Ac1 Cs1 Se1 Te1 (space group R3m, #160) by GGA-PBEsol => effective mass of electrons 0.49 mₑ